cubic Cu (Fm-3m), molybdenum atoms randomly occupying copper lattice sites, concentration of 2.9 per 100 lattice sites, magnetic moments initialized parallel by LDA on PBEsol geometries (remark: relaxed without spin) -> mean size of an atom's magnetic moment 0.00 μB, largest size of an atom's magnetic moment 0.00 μB
amorphous In2O3, In atom (bonded to 5 O and 1 H; to 5 O without the defect; 2.18 Å from the defect) at an O vacancy with one H 2.5 Å away (charge -1; as H on metal; the missing O was bonded to 3 In; the metals nearest to the vacant site are In at 1.7 Å, In at 2.0 Å, In at 2.5 Å, In at 3.3 Å and In at 4.0 Å) by HSE06 on r2SCAN geometries (remark: such values missed their lab check, which had only other elements; a learned potential made the glass; it may ionize in a larger cell; metals trap two of the electrons, and in HSE06 such forms are almost never as stable as charge +1) -> quadrupole coupling C_Q of ¹¹⁵In -139 MHz
clean Rh(111) surface after uptake of 8.0 Cl atoms/nm², cell area 0.75 nm² by r2SCAN+rVV10 (remark: from a provisional projection; r2SCAN+rVV10's magnetism here may be an artefact) -> mean ICOHP of the intact back bonds to Rh before the modification (surface Rh bonded to 1 Cl of the added atoms) -1.27 eV, mean ICOHP of the intact back bonds to Rh after the modification (surface Rh bonded to 1 Cl of the added atoms) -1.19 eV
corundum (Al2O3), germanium replacing aluminum next to a vacant aluminum site, most favourable atomic arrangement for each defect charge by HSE (remark: not checked against measurements) -> transition level above valence band (-1/-2) 1.57 eV, pressure coefficient of the transition level's height above the valence band (-1/-2) 5 meV/GPa, pressure coefficient of the transition level's depth below the conduction band (-1/-2) 47 meV/GPa
wurtzite BeO, fluorine replacing oxygen next to hydrogen at an interstitial site, charge -2, Cs symmetry, local vibrational mode: the 3rd highest of 3 by PBEsol at r2SCAN's lattice -> harmonic wavenumber (104-site cell, one k-point) 1593 cm-1
Zn_5/ML-WS2 (ML = monolayer), not reacted with the substrate by r2SCAN+rVV10 (remark: this method missed its lab check; a larger cell may hold a lower, longer shape) -> energy of the heaped or upright form less the flat-lying form 0.03 eV
tetragonal MoSi2 (I4/mmm), F bound to the Si vacancy, fluorine with 1 Mo and 4 Si in its coordination shell by r²SCAN (remark: not checked against measurements) -> binding energy of interstitial F to the vacancy (positive if they attract, without zero-point energy) 4.18 eV, binding energy of interstitial F to the vacancy (positive if they attract, with zero-point energy) 4.21 eV
HI(ads) → H(ads) + I(ads) on Ru(0001) at 11.8 nm⁻² O precoverage, A = 1.02 nm² by RPBE//rev-vdW-DF2 (remark: the clean surface's value is doubtful; the saddle is mainly another motion than the bond's breaking) -> energy of the transition state less that on the clean surface, both relative to the gas 0.60 eV